DFT results

Crystal; Symmetry; Case; Functional; Lattice thermal conductivity κL [W m-1 K-1]; Lattice thermal conductivity κ_pure of isotopically pure material [W m-1 K-1]; Lattice contribution to the thermal conductivity with 100 nm grains [W m-1 K-1]; Lattice heat diffusivity [mm²/s]; Constant-volume volumetric heat capacity ρc_v [MJ/(m³ K)]; Specific-heat-weighted anharmonic phonon linewidth in percent of frequency
Sr2Bi2O2Te3; C2/m; at 300 K; r²SCAN+rVV10; 1.6; 1.6; 1.3; 1.1; 1.39; 1.9
AlSb; P4₂/mnm; T/K = 600; r²SCAN+rVV10; 7.2; 7.2; 4.6; 5.5; 1.32; 1.3